Q: What does DFT (LDA) give for ZnCd4S2Se3 (R3m) (+2% biaxial strain in the (0001) plane)?
A: The energy relative to the unstrained cell is 5.451 meV/atom and the mean in-plane stress, positive in tension is 1.874 GPa.

Q: What does DFT (PBEsol) give for NbCoMo4 (Cmm2)?
A: The lowest optical phonon at the zone centre (negative if imaginary) is -53.83 cm⁻¹.